Computed values

| Compound | Case | Theory | Remark | Initial-state O 1s core-level binding energy shift relative to the O average in the defect-free film [eV] | Defect-induced initial-state shift in the O 1s binding energy of the same atom [eV] |
|---|---|---|---|---|---|
| low-density a-InGaZnO4 (ρ = 5.24 g/cm³) | O atom (bonded to 1 In, 2 Ga and 1 Zn; 3.30 Å from the defect) at an O vacancy holding one H (charge -1; as H on metal; the missing O was bonded to 2 In and 2 Zn; nearest metals In at 1.5 Å, In at 2.1 Å, Zn at 2.5 Å, Zn at 2.6 Å and Ga at 3.9 Å) | DFT-r2SCAN | not checked against measurements; a learned potential made the glass; metals trap two of the electrons, and in HSE06 such forms are almost never as stable as charge +1; without the cell's charged background, about 0.2 eV higher per unit of positive charge; with the core hole its sign may differ | 0.02 | 0.05 |